Relaxed structures from a DFT study of these cases:
- bis(1-dimethylamino-2-propoxo)copper adsorbed on amorphous Si3N4 with 4.3 NH2 and 4.3 NH per nm²
- the reaction N-H* + Cu(dmap)2 → N-Cu(dmap)* + Hdmap (Cu(dmap)2 = bis(1-dimethylamino-2-propoxo)copper) on amorphous Si3N4 with 4.3 NH2 and 4.3 NH per nm²

They can include metastable forms and reference structures, such as a clean host or a free molecule. Learned potentials proposed many of the starting structures, and made any amorphous part.

A slab (C10CuH80N94O2Si62, net moment 1 μB), relaxed in r2SCAN+rVV10 with the first 78 atoms held:
249
Lattice="14.8504 0 0 -0.2059 15.6823 0 0 0 32.5" pbc="T T F"
H 13.02 4.703 6
H 5.492 12.544 6
H 11.577 2.737 6.169
H 2.224 5.796 6.18
H 4.048 10.578 6.169
H 9.546 13.637 6.18
H 4.895 0.087 6.398
H 6.408 2.757 6.418
H 12.217 7.928 6.398
H 13.73 10.598 6.418
H 0.223 4.558 6.589
H 7.545 12.399 6.589
H 4.157 3.87 6.727
H 11.479 11.711 6.727
H 0.017 7.137 6.786
H 7.34 14.978 6.786
Si 12.192 3.86 6.898
Si 4.664 11.701 6.898
H 9.923 7.277 7.009
H 2.395 15.118 7.009
H 13.265 0.943 7.178
H 5.736 8.784 7.178
N 12.342 7.451 7.282
N 4.814 15.292 7.282
H 1.965 1.413 7.474
N 8.97 2.868 7.483
N 0.587 4.529 7.536
Si 2.178 5.07 7.478
H 9.287 9.254 7.474
N 1.441 10.709 7.483
N 7.909 12.37 7.536
Si 9.501 12.911 7.478
N 3.631 4.099 7.553
H 8.647 6.42 7.608
H 5.314 6.986 7.606
N 10.953 11.94 7.553
H 1.118 14.262 7.608
H 12.636 14.827 7.606
Si 7.124 2.7 7.714
N 10.98 4.927 7.706
Si 14.446 10.541 7.714
N 3.452 12.768 7.706
N 5.484 6.014 7.828
N 12.807 13.855 7.828
Si 10.975 6.671 7.867
Si 13.918 7.426 7.882
Si 3.447 14.512 7.867
Si 6.389 15.267 7.882
N 8.33 5.551 8.019
N 0.802 13.392 8.019
N 13.073 3.293 8.276
N 5.545 11.134 8.276
N 2.119 1.667 8.433
Si 9.514 4.366 8.401
N 9.441 9.508 8.433
Si 1.986 12.207 8.401
N 6.909 1.189 8.522
Si 13.011 1.568 8.501
N 14.232 9.03 8.522
Si 5.483 9.41 8.501
Si 4.238 5.205 8.708
Si 11.56 13.046 8.708
Si 14.318 4.451 8.774
Si 6.811 5.541 8.783
N 2.79 6.118 8.84
Si 6.79 12.292 8.774
Si 14.133 13.382 8.783
N 10.112 13.959 8.84
Si 9.845 1.893 8.914
N 6.641 3.792 8.904
Si 2.317 9.734 8.914
N 13.964 11.633 8.904
N 11.346 1.037 8.985
N 3.818 8.878 8.985
N 14.023 6.166 9.137
N 6.495 14.007 9.137
N 10.729 7.092 9.543
N 3.201 14.934 9.543
Si 3.138 1.026 9.627
N 14.388 1.166 9.558
Si 0.961 2.193 9.615
Si 10.461 8.867 9.628
N 6.856 9.014 9.564
Si 8.285 10.035 9.616
N 9.861 3.389 9.788
Si 2.904 7.546 9.841
N 2.338 11.23 9.789
Si 10.224 15.386 9.838
N 9.028 0.709 9.891
N 1.5 8.55 9.892
N 4.622 1.682 9.998
Si 5.542 3.095 10.037
N 0.445 3.789 9.999
N 11.946 9.525 9.998
Si 12.865 10.936 10.038
N 7.78 11.636 9.989
Si 7.383 1.085 10.216
Si 14.705 8.924 10.217
N 4.676 4.531 10.341
N 6.41 6.39 10.317
N 12 12.375 10.344
N 13.743 14.226 10.317
N 2.147 1.864 10.807
Si 13.797 6.343 10.824
N 9.472 9.708 10.808
Si 6.271 14.188 10.822
Si 14.514 0.032 10.896
Si 6.983 7.877 10.9
N 6.791 2.485 11.09
Si 11.024 6.257 11.099
N 14.11 10.324 11.095
Si 3.491 14.101 11.097
N 6.357 0.114 11.256
N 12.508 5.324 11.274
N 13.68 7.953 11.255
N 4.979 13.172 11.27
Si 10.184 3.415 11.451
Si 5.715 5.369 11.509
N 3.518 7.37 11.464
Si 2.659 11.255 11.454
Si 13.042 13.21 11.511
N 10.84 15.209 11.458
Si 4.923 1.012 11.613
Si 0.698 4.34 11.623
N 0.393 5.976 11.592
N 8.429 7.306 11.593
Si 12.249 8.854 11.614
Si 8.028 12.187 11.611
N 7.722 13.823 11.584
N 0.898 15.151 11.617
N 11.709 2.665 11.84
N 9.954 5.093 11.751
N 2.421 12.935 11.751
N 4.183 10.5 11.852
N 11.076 7.672 12.135
N 3.546 15.511 12.144
N 2.303 4.328 12.239
N 9.628 12.17 12.243
N 13.69 0.749 12.262
Si 11.939 0.948 12.274
Si 2.689 2.663 12.259
N 6.175 8.588 12.282
Si 4.419 8.782 12.295
Si 10.009 10.502 12.264
Si 12.73 3.989 12.415
N 7.159 4.753 12.379
Si 8.519 5.783 12.411
Si 5.208 11.831 12.395
N 14.485 12.593 12.378
Si 0.99 13.624 12.423
N 9.083 2.656 12.521
Si 7.443 3.066 12.539
Si 3.097 5.921 12.54
H 0.528 6.463 12.471
N 1.557 10.489 12.518
Si -0.079 10.91 12.539
Si 10.424 13.764 12.543
H 7.854 14.306 12.467
N 4.338 2.337 12.582
N 14.396 3.468 12.59
N 11.656 10.171 12.592
N 6.867 11.313 12.555
Si 2.141 0.117 12.841
Si 9.46 7.952 12.822
N 4.746 5.652 12.9
N 12.076 13.501 12.899
Si 14.693 1.882 13.225
H 9.495 2.072 13.24
Si 7.161 9.747 13.238
H 1.977 9.924 13.248
N 1.62 1.703 13.316
N 8.936 9.533 13.313
H 12.135 10.467 13.435
H 4.791 2.592 13.453
H 5.055 5.112 13.696
H 12.409 13.024 13.724
N 2.13 6.47 13.841
N 9.464 14.312 13.847
N 11.341 0.913 13.907
N 9.011 6.633 13.86
N 3.843 8.724 13.936
N 4.765 12.462 13.941
H 3.927 13.028 13.949
N 1.469 14.479 13.878
N 6.733 2.468 14.015
N 12.316 4.569 13.98
N 14.071 10.339 14.031
H 6.775 1.463 14.147
H 11.396 4.941 14.173
H 2.182 7.407 14.209
H 14.176 9.346 14.212
H 9.492 15.257 14.195
H 11.588 0.068 14.411
H 11.754 1.685 14.422
H 1.604 5.817 14.396
H 4.07 7.835 14.374
H 8.921 13.664 14.393
H 4.38 9.411 14.466
H 9.581 6.224 14.6
H 2.025 14.099 14.629
H 4.758 11.819 14.721
N 14.055 1.801 14.835
H 7.121 2.904 14.843
H 12.65 4.028 14.766
N 6.507 9.845 14.835
H 14.406 10.843 14.843
H 6.901 5.797 14.999
H 13.909 0.852 15.156
H 8.566 4.359 15.202
H 10.548 8.965 15.159
H 6.753 10.751 15.222
H 11.534 7.484 15.259
H 14.659 2.26 15.507
H 6.847 9.161 15.518
H 10.518 2.97 15.786
H 6.011 7.062 15.844
C 11.261 8.41 15.767
C 6.352 6.029 15.91
H 12.162 9.025 15.9
H 5.479 5.366 16.008
H 9.027 10.12 16.127
C 8.959 4.368 16.241
H 9.021 2.186 16.303
O 9.829 5.44 16.418
C 9.676 3.047 16.474
Cu 8.917 7.035 16.842
H 6.984 3.776 17.033
N 7.226 5.89 17.084
N 10.662 8.096 17.072
O 7.999 8.637 17.132
C 7.777 4.523 17.196
C 8.85 9.746 17.154
H 11.884 6.431 17.373
H 10.058 3.005 17.496
H 7.269 11.153 17.553
H 10.954 10.111 17.69
C 10.189 9.322 17.751
C 11.629 7.355 17.888
C 8.238 10.875 17.971
H 8.877 11.762 17.978
H 12.533 7.956 18.056
H 8.155 4.406 18.216
H 6.187 7.322 18.192
C 6.489 6.281 18.291
H 5.607 5.642 18.431
H 11.18 7.107 18.85
H 10.028 9.07 18.803
H 8.074 10.546 19
H 7.14 6.188 19.16

A slab (C10CuH80N94O2Si62, net moment 1 μB), relaxed in r2SCAN+rVV10 with the first 78 atoms held:
249
Lattice="14.8504 0 0 -0.2059 15.6823 0 0 0 32.5" pbc="T T F"
H 13.02 4.703 6
H 5.492 12.544 6
H 11.577 2.737 6.169
H 2.224 5.796 6.18
H 4.048 10.578 6.169
H 9.546 13.637 6.18
H 4.895 0.087 6.398
H 6.408 2.757 6.418
H 12.217 7.928 6.398
H 13.73 10.598 6.418
H 0.223 4.558 6.589
H 7.545 12.399 6.589
H 4.157 3.87 6.727
H 11.479 11.711 6.727
H 0.017 7.137 6.786
H 7.34 14.978 6.786
Si 12.192 3.86 6.898
Si 4.664 11.701 6.898
H 9.923 7.277 7.009
H 2.395 15.118 7.009
H 13.265 0.943 7.178
H 5.736 8.784 7.178
N 12.342 7.451 7.282
N 4.814 15.292 7.282
H 1.965 1.413 7.474
N 8.97 2.868 7.483
N 0.587 4.529 7.536
Si 2.178 5.07 7.478
H 9.287 9.254 7.474
N 1.441 10.709 7.483
N 7.909 12.37 7.536
Si 9.501 12.911 7.478
N 3.631 4.099 7.553
H 8.647 6.42 7.608
H 5.314 6.986 7.606
N 10.953 11.94 7.553
H 1.118 14.262 7.608
H 12.636 14.827 7.606
Si 7.124 2.7 7.714
N 10.98 4.927 7.706
Si 14.446 10.541 7.714
N 3.452 12.768 7.706
N 5.484 6.014 7.828
N 12.807 13.855 7.828
Si 10.975 6.671 7.867
Si 13.918 7.426 7.882
Si 3.447 14.512 7.867
Si 6.389 15.267 7.882
N 8.33 5.551 8.019
N 0.802 13.392 8.019
N 13.073 3.293 8.276
N 5.545 11.134 8.276
N 2.119 1.667 8.433
Si 9.514 4.366 8.401
N 9.441 9.508 8.433
Si 1.986 12.207 8.401
N 6.909 1.189 8.522
Si 13.011 1.568 8.501
N 14.232 9.03 8.522
Si 5.483 9.41 8.501
Si 4.238 5.205 8.708
Si 11.56 13.046 8.708
Si 14.318 4.451 8.774
Si 6.811 5.541 8.783
N 2.79 6.118 8.84
Si 6.79 12.292 8.774
Si 14.133 13.382 8.783
N 10.112 13.959 8.84
Si 9.845 1.893 8.914
N 6.641 3.792 8.904
Si 2.317 9.734 8.914
N 13.964 11.633 8.904
N 11.346 1.037 8.985
N 3.818 8.878 8.985
N 14.023 6.166 9.137
N 6.495 14.007 9.137
N 10.729 7.092 9.543
N 3.201 14.934 9.543
Si 3.14 1.027 9.627
N 14.389 1.166 9.557
Si 0.962 2.192 9.614
Si 10.441 8.861 9.648
N 6.864 9.004 9.572
Si 8.274 10.036 9.616
N 9.858 3.387 9.782
Si 2.899 7.544 9.83
N 2.335 11.233 9.784
Si 10.227 15.388 9.83
N 9.029 0.708 9.891
N 1.499 8.551 9.89
N 4.621 1.692 9.999
Si 5.546 3.101 10.042
N 0.446 3.788 9.996
N 11.925 9.523 10.021
Si 12.86 10.93 10.038
N 7.771 11.636 9.997
Si 7.382 1.08 10.214
Si 14.704 8.926 10.214
N 4.692 4.552 10.34
N 6.496 6.382 10.331
N 11.998 12.373 10.342
N 13.746 14.225 10.315
N 2.146 1.863 10.807
Si 13.792 6.343 10.822
N 9.436 9.703 10.834
Si 6.267 14.18 10.821
Si 14.516 0.031 10.894
Si 7.05 7.873 10.941
N 6.787 2.474 11.095
Si 11.01 6.257 11.099
N 14.12 10.328 11.079
Si 3.492 14.105 11.099
N 6.356 0.107 11.251
N 12.506 5.318 11.267
N 13.682 7.955 11.255
N 4.974 13.167 11.267
Si 10.179 3.416 11.439
N 3.513 7.357 11.444
Si 2.658 11.265 11.444
N 10.857 15.212 11.439
Si 5.739 5.378 11.508
Si 13.041 13.21 11.506
Si 4.931 1.017 11.613
Si 0.705 4.341 11.616
N 0.39 5.975 11.59
Si 12.234 8.831 11.627
Si 8.021 12.175 11.625
N 7.71 13.808 11.588
N 0.897 15.152 11.62
N 9.936 5.093 11.731
N 11.709 2.654 11.801
N 8.459 7.372 11.783
N 4.18 10.502 11.816
N 2.42 12.942 11.75
N 3.549 15.517 12.141
N 2.31 4.327 12.229
N 11.099 7.631 12.16
N 13.693 0.752 12.258
Si 11.943 0.946 12.256
Si 2.693 2.662 12.258
N 6.135 8.579 12.253
Si 4.392 8.782 12.251
Si 9.999 10.487 12.273
N 9.621 12.163 12.266
Si 12.733 3.966 12.377
N 7.156 4.74 12.367
Si 8.506 5.787 12.416
Si 5.2 11.821 12.389
N 14.481 12.593 12.379
Si 0.987 13.624 12.426
H 7.868 14.321 12.447
N 9.088 2.657 12.518
Si 7.446 3.065 12.54
Si 3.109 5.918 12.532
H 0.534 6.47 12.461
N 1.563 10.513 12.514
Si -0.078 10.909 12.523
Si 10.424 13.772 12.523
N 4.341 2.34 12.583
N 14.4 3.468 12.584
N 11.659 10.176 12.586
N 6.86 11.298 12.576
Si 2.145 0.117 12.841
N 4.76 5.67 12.892
N 12.074 13.514 12.891
Si 14.699 1.881 13.221
H 9.503 2.057 13.222
Si 9.629 7.88 13.168
Si 7.099 9.709 13.225
H 1.967 9.876 13.193
N 1.623 1.705 13.316
N 8.914 9.558 13.413
H 4.797 2.6 13.451
H 12.048 10.333 13.51
H 5.092 5.188 13.714
H 12.407 13.011 13.699
N 9.453 14.411 13.771
N 11.346 0.941 13.894
N 2.151 6.444 13.851
N 8.974 6.448 13.947
N 3.738 8.761 13.867
N 4.753 12.415 13.944
N 1.47 14.481 13.88
N 6.751 2.482 14.027
N 12.268 4.491 13.958
H 14.155 9.258 14.046
N 14.107 10.27 14.001
H 3.85 12.863 14.016
H 9.496 15.384 14.034
H 11.289 4.715 14.075
H 6.842 1.491 14.216
H 2.107 7.398 14.169
H 1.561 5.794 14.342
H 8.833 13.847 14.323
H 11.577 0.1 14.413
H 11.761 1.719 14.398
H 12.954 7.14 14.36
H 3.958 7.912 14.377
H 4.16 9.524 14.388
H 9.514 5.913 14.61
H 2.032 14.103 14.627
H 12.589 3.891 14.709
O 10.611 8.353 14.728
H 4.917 11.795 14.726
N 14.066 1.799 14.835
H 7.061 2.991 14.845
N 6.388 9.639 14.786
H 14.599 10.626 14.814
H 11.075 11.803 15.046
H 13.894 0.846 15.134
H 6.165 8.71 15.114
H 9.119 12.319 15.187
C 12.769 7.446 15.39
H 14.702 2.215 15.506
Cu 9.333 9.576 15.476
H 6.887 10.173 15.508
H 6.776 12.932 15.538
H 10.881 6.485 15.58
H 13.207 8.425 15.587
C 11.276 7.504 15.652
H 12.575 11.345 15.847
H 12.062 13.057 15.829
C 11.712 12.009 15.908
H 13.24 6.707 16.043
H 8.663 6.863 16.223
C 8.701 12.183 16.197
C 7.491 13.102 16.345
H 7.778 14.158 16.335
O 8.314 10.854 16.36
C 11.012 8.044 17.055
N 10.985 11.772 17.139
H 10.019 13.656 17.09
C 8.678 7.324 17.209
N 9.613 8.456 17.237
H 11.616 8.944 17.206
C 9.774 12.582 17.213
H 6.998 12.893 17.298
H 7.678 7.7 17.423
H 11.304 7.299 17.812
H 8.945 6.579 17.972
H 12.728 11.387 18.232
H 9.345 12.452 18.213
C 11.847 12.033 18.276
H 12.195 13.081 18.309
C 9.458 9.184 18.498
H 10.143 10.027 18.496
H 8.443 9.568 18.563
H 11.313 11.829 19.207
H 9.667 8.521 19.349

A slab (H56N92Si62), relaxed in r2SCAN+rVV10 with the first 78 atoms held:
210
Lattice="14.8504 0 0 -0.2059 15.6823 0 0 0 32.5" pbc="T T F"
H 13.02 4.703 6
H 5.492 12.544 6
H 11.577 2.737 6.169
H 2.224 5.796 6.18
H 4.048 10.578 6.169
H 9.546 13.637 6.18
H 4.895 0.087 6.398
H 6.408 2.757 6.418
H 12.217 7.928 6.398
H 13.73 10.598 6.418
H 0.223 4.558 6.589
H 7.545 12.399 6.589
H 4.157 3.87 6.727
H 11.479 11.711 6.727
H 0.017 7.137 6.786
H 7.34 14.978 6.786
Si 12.192 3.86 6.898
Si 4.664 11.701 6.898
H 9.923 7.277 7.009
H 2.395 15.118 7.009
H 13.265 0.943 7.178
H 5.736 8.784 7.178
N 12.342 7.451 7.282
N 4.814 15.292 7.282
H 1.965 1.413 7.474
N 8.97 2.868 7.483
N 0.587 4.529 7.536
Si 2.178 5.07 7.478
H 9.287 9.254 7.474
N 1.441 10.709 7.483
N 7.909 12.37 7.536
Si 9.501 12.911 7.478
N 3.631 4.099 7.553
H 8.647 6.42 7.608
H 5.314 6.986 7.606
N 10.953 11.94 7.553
H 1.118 14.262 7.608
H 12.636 14.827 7.606
Si 7.124 2.7 7.714
N 10.98 4.927 7.706
Si 14.446 10.541 7.714
N 3.452 12.768 7.706
N 5.484 6.014 7.828
N 12.807 13.855 7.828
Si 10.975 6.671 7.867
Si 13.918 7.426 7.882
Si 3.447 14.512 7.867
Si 6.389 15.267 7.882
N 8.33 5.551 8.019
N 0.802 13.392 8.019
N 13.073 3.293 8.276
N 5.545 11.134 8.276
N 2.119 1.667 8.433
Si 9.514 4.366 8.401
N 9.441 9.508 8.433
Si 1.986 12.207 8.401
N 6.909 1.189 8.522
Si 13.011 1.568 8.501
N 14.232 9.03 8.522
Si 5.483 9.41 8.501
Si 4.238 5.205 8.708
Si 11.56 13.046 8.708
Si 14.318 4.451 8.774
Si 6.811 5.541 8.783
N 2.79 6.118 8.84
Si 6.79 12.292 8.774
Si 14.133 13.382 8.783
N 10.112 13.959 8.84
Si 9.845 1.893 8.914
N 6.641 3.792 8.904
Si 2.317 9.734 8.914
N 13.964 11.633 8.904
N 11.346 1.037 8.985
N 3.818 8.878 8.985
N 14.023 6.166 9.137
N 6.495 14.007 9.137
N 10.729 7.092 9.543
N 3.201 14.934 9.543
Si 3.129 1.021 9.638
N 14.384 1.165 9.561
Si 0.957 2.191 9.612
Si 10.459 8.866 9.63
N 6.86 9.012 9.559
Si 8.285 10.035 9.615
N 9.852 3.389 9.789
Si 2.905 7.545 9.844
N 2.319 11.235 9.784
Si 10.219 15.386 9.84
N 9.022 0.717 9.899
N 1.502 8.553 9.897
N 4.608 1.693 9.989
Si 5.523 3.095 10.009
N 0.448 3.791 9.994
N 11.944 9.524 9.999
Si 12.863 10.936 10.038
N 7.771 11.633 9.997
Si 7.366 1.073 10.218
Si 14.704 8.926 10.216
N 4.678 4.538 10.342
N 6.424 6.394 10.303
N 12 12.376 10.343
N 13.747 14.225 10.316
N 2.126 1.853 10.812
Si 13.813 6.342 10.827
N 9.467 9.705 10.81
Si 6.276 14.174 10.822
Si 14.517 0.03 10.899
Si 6.992 7.877 10.897
N 6.685 2.446 11.143
Si 11.039 6.257 11.097
N 14.109 10.323 11.096
Si 3.507 14.131 11.117
N 6.348 0.094 11.23
N 12.523 5.322 11.266
N 13.684 7.952 11.254
N 4.987 13.172 11.299
Si 2.648 11.27 11.438
Si 10.186 3.417 11.452
Si 5.761 5.35 11.488
N 3.522 7.37 11.466
Si 13.046 13.209 11.51
N 10.834 15.204 11.457
Si 4.978 1.078 11.63
Si 0.708 4.336 11.618
N 0.407 5.974 11.6
N 8.431 7.303 11.612
Si 12.252 8.853 11.615
Si 8.025 12.176 11.623
N 7.723 13.813 11.593
N 0.899 15.147 11.627
N 11.711 2.656 11.822
N 9.976 5.093 11.754
N 4.167 10.494 11.785
N 2.438 12.948 11.76
N 11.081 7.669 12.139
N 3.559 15.564 12.144
N 2.315 4.313 12.23
N 9.627 12.159 12.247
N 13.684 0.737 12.265
Si 11.936 0.942 12.27
Si 2.662 2.634 12.277
N 7.203 4.728 12.311
N 6.164 8.591 12.264
Si 4.421 8.793 12.267
Si 10.01 10.493 12.269
Si 12.741 3.977 12.393
Si 8.538 5.772 12.411
Si 5.198 11.779 12.371
N 14.489 12.594 12.377
Si 0.996 13.622 12.43
N 9.087 2.67 12.529
Si 3.124 5.898 12.532
H 0.545 6.452 12.486
N 1.559 10.525 12.53
Si -0.088 10.912 12.543
Si 10.425 13.755 12.543
H 7.86 14.314 12.464
Si 7.441 3.039 12.562
N 14.402 3.455 12.574
N 11.661 10.173 12.586
N 6.86 11.301 12.577
N 4.308 2.318 12.69
H 4.756 3.22 12.831
Si 9.469 7.943 12.841
Si 2.147 0.111 12.852
N 4.765 5.502 12.863
N 12.077 13.496 12.896
H 9.463 1.94 13.125
Si 14.682 1.873 13.226
H 1.934 9.844 13.179
N 1.6 1.686 13.327
N 8.947 9.524 13.326
Si 7.177 9.718 13.266
H 12.117 10.436 13.453
H 12.411 13.024 13.724
H 5.199 5.593 13.769
N 2.203 6.497 13.837
N 11.309 0.921 13.892
N 9.005 6.619 13.868
N 3.858 8.836 13.918
N 9.473 14.294 13.855
N 1.484 14.469 13.886
N 6.866 2.315 14.001
N 12.315 4.564 13.954
N 14.067 10.326 14.025
N 4.667 12.088 14.004
H 11.394 4.961 14.072
H 3.728 12.467 14.063
H 5.891 2.223 14.239
H 2.402 7.424 14.193
H 14.135 9.329 14.196
H 9.45 15.246 14.182
H 3.977 9.778 14.283
H 11.545 0.085 14.415
H 11.684 1.71 14.409
H 8.928 13.64 14.391
H 1.818 5.857 14.512
H 4.357 8.213 14.545
H 5.283 12.695 14.532
H 9.551 6.242 14.628
H 2.063 14.088 14.619
H 12.573 3.985 14.741
N 14.028 1.814 14.829
H 7.452 2.378 14.818
H 14.4 10.811 14.849
N 6.684 9.585 14.905
H 13.87 0.87 15.161
H 5.923 10.175 15.211
H 14.629 2.276 15.502
H 7.453 9.64 15.557

A slab (C5CuH67N93OSi62, net moment 1 μB), relaxed in r2SCAN+rVV10 with the first 78 atoms held:
229
Lattice="14.8504 0 0 -0.2059 15.6823 0 0 0 32.5" pbc="T T F"
H 13.02 4.703 6
H 5.492 12.544 6
H 11.577 2.737 6.169
H 2.224 5.796 6.18
H 4.048 10.578 6.169
H 9.546 13.637 6.18
H 4.895 0.087 6.398
H 6.408 2.757 6.418
H 12.217 7.928 6.398
H 13.73 10.598 6.418
H 0.223 4.558 6.589
H 7.545 12.399 6.589
H 4.157 3.87 6.727
H 11.479 11.711 6.727
H 0.017 7.137 6.786
H 7.34 14.978 6.786
Si 12.192 3.86 6.898
Si 4.664 11.701 6.898
H 9.923 7.277 7.009
H 2.395 15.118 7.009
H 13.265 0.943 7.178
H 5.736 8.784 7.178
N 12.342 7.451 7.282
N 4.814 15.292 7.282
H 1.965 1.413 7.474
N 8.97 2.868 7.483
N 0.587 4.529 7.536
Si 2.178 5.07 7.478
H 9.287 9.254 7.474
N 1.441 10.709 7.483
N 7.909 12.37 7.536
Si 9.501 12.911 7.478
N 3.631 4.099 7.553
H 8.647 6.42 7.608
H 5.314 6.986 7.606
N 10.953 11.94 7.553
H 1.118 14.262 7.608
H 12.636 14.827 7.606
Si 7.124 2.7 7.714
N 10.98 4.927 7.706
Si 14.446 10.541 7.714
N 3.452 12.768 7.706
N 5.484 6.014 7.828
N 12.807 13.855 7.828
Si 10.975 6.671 7.867
Si 13.918 7.426 7.882
Si 3.447 14.512 7.867
Si 6.389 15.267 7.882
N 8.33 5.551 8.019
N 0.802 13.392 8.019
N 13.073 3.293 8.276
N 5.545 11.134 8.276
N 2.119 1.667 8.433
Si 9.514 4.366 8.401
N 9.441 9.508 8.433
Si 1.986 12.207 8.401
N 6.909 1.189 8.522
Si 13.011 1.568 8.501
N 14.232 9.03 8.522
Si 5.483 9.41 8.501
Si 4.238 5.205 8.708
Si 11.56 13.046 8.708
Si 14.318 4.451 8.774
Si 6.811 5.541 8.783
N 2.79 6.118 8.84
Si 6.79 12.292 8.774
Si 14.133 13.382 8.783
N 10.112 13.959 8.84
Si 9.845 1.893 8.914
N 6.641 3.792 8.904
Si 2.317 9.734 8.914
N 13.964 11.633 8.904
N 11.346 1.037 8.985
N 3.818 8.878 8.985
N 14.023 6.166 9.137
N 6.495 14.007 9.137
N 10.729 7.092 9.543
N 3.201 14.934 9.543
Si 3.128 1.016 9.636
N 14.382 1.165 9.562
Si 0.956 2.189 9.61
Si 10.46 8.867 9.629
N 6.857 9.01 9.563
Si 8.283 10.032 9.618
N 9.851 3.391 9.79
Si 2.904 7.548 9.835
N 2.325 11.235 9.786
Si 10.219 15.386 9.84
N 9.022 0.717 9.899
N 1.498 8.549 9.886
N 4.606 1.691 9.989
Si 5.523 3.094 10.006
N 0.445 3.79 9.994
N 11.946 9.523 10
Si 12.865 10.936 10.039
N 7.77 11.632 9.998
Si 7.368 1.075 10.219
Si 14.706 8.926 10.216
N 4.674 4.531 10.337
N 6.42 6.384 10.305
N 12.001 12.375 10.343
N 13.746 14.224 10.317
N 2.121 1.838 10.811
Si 13.814 6.341 10.829
N 9.47 9.704 10.809
Si 6.272 14.173 10.822
Si 14.514 0.028 10.9
Si 6.977 7.869 10.898
N 6.688 2.45 11.14
Si 11.035 6.259 11.099
N 14.111 10.323 11.096
Si 3.507 14.129 11.115
N 6.353 0.095 11.235
N 12.521 5.323 11.268
N 13.685 7.95 11.254
N 4.981 13.171 11.283
Si 2.662 11.274 11.443
Si 10.181 3.419 11.452
Si 5.746 5.343 11.491
N 3.509 7.377 11.451
Si 13.047 13.206 11.511
N 10.831 15.204 11.458
Si 4.976 1.075 11.624
Si 0.705 4.326 11.619
N 0.403 5.971 11.634
N 8.421 7.307 11.618
Si 12.252 8.853 11.616
Si 8.024 12.167 11.627
N 7.715 13.805 11.602
N 0.893 15.147 11.633
N 11.706 2.656 11.823
N 9.971 5.096 11.758
N 4.187 10.512 11.801
N 2.438 12.952 11.762
N 11.077 7.669 12.141
N 3.557 15.565 12.139
N 2.321 4.298 12.189
N 9.63 12.16 12.241
N 13.679 0.737 12.267
Si 11.929 0.94 12.269
Si 2.665 2.629 12.263
N 7.196 4.731 12.315
N 6.14 8.566 12.267
Si 4.391 8.8 12.267
Si 10.012 10.495 12.267
Si 12.736 3.975 12.392
Si 8.53 5.775 12.414
Si 5.213 11.813 12.396
N 14.49 12.592 12.379
Si 0.996 13.62 12.432
N 9.082 2.668 12.529
Si 3.101 5.901 12.507
N 1.566 10.511 12.515
Si -0.075 10.909 12.54
Si 10.424 13.751 12.544
H 7.82 14.297 12.481
Si 7.438 3.046 12.565
N 14.397 3.451 12.576
H 0.428 6.368 12.57
N 11.662 10.173 12.587
N 6.872 11.281 12.582
N 4.31 2.311 12.695
Si 2.148 0.11 12.85
H 4.752 3.217 12.841
Si 9.465 7.95 12.843
N 4.738 5.472 12.859
N 12.077 13.498 12.894
H 9.479 1.958 13.137
Si 14.68 1.871 13.223
Si 7.159 9.693 13.241
H 1.986 9.912 13.218
N 1.602 1.689 13.331
N 8.941 9.534 13.322
H 12.123 10.44 13.45
H 5.14 5.81 13.732
H 12.41 13.029 13.724
N 11.297 0.923 13.891
N 2.25 6.439 13.904
N 9 6.625 13.875
H 2.076 7.44 13.927
N 3.77 8.843 13.887
N 9.496 14.276 13.881
N 1.488 14.47 13.89
N 6.851 2.397 14.04
N 12.307 4.562 13.953
N 14.078 10.33 14.026
N 4.794 12.362 13.973
H 11.382 4.95 14.066
H 3.859 12.704 14.133
H 5.929 2.007 14.151
H 14.16 9.336 14.208
H 9.42 15.238 14.166
H 4.106 9.683 14.349
H 8.857 13.644 14.334
H 11.51 0.079 14.411
H 11.691 1.701 14.412
H 4.009 8.061 14.491
H 9.569 6.24 14.614
H 2.083 14.082 14.607
H 7.518 1.988 14.675
H 12.563 3.981 14.74
H 5.132 11.806 14.747
N 14.025 1.809 14.828
N 6.54 9.57 14.846
H 14.402 10.828 14.845
H 6.139 8.672 15.09
H 13.89 0.864 15.168
H 4.499 3.302 15.38
Cu 3.054 5.756 15.372
H 14.609 2.297 15.497
H 2.801 2.834 15.544
H 7.208 9.833 15.559
O 4.781 6.454 15.669
H 5.982 4.775 15.796
C 3.688 3.157 16.091
H 7.344 6.742 16.306
C 5.556 5.571 16.434
H 3.976 2.379 16.81
N 3.412 4.427 16.798
C 6.71 6.314 17.085
H 1.435 3.879 17.229
C 4.637 4.934 17.473
H 7.321 5.644 17.696
H 6.329 7.122 17.715
C 2.32 4.231 17.759
H 5.117 4.12 18.033
H 2.089 5.176 18.249
H 4.321 5.712 18.173
H 2.598 3.489 18.518
